DFT results

Cu₇Ag₃ (P4/mmm, tetragonal) by r2SCAN meta-GGA → DOS at EF 0.30 per eV per atom
VSe₂ (R3m, rhombohedral) by r²SCAN+rVV10 → average Bader volume per V atom 9.9 Å^3, average Bader volume per Se atom 25.8 Å^3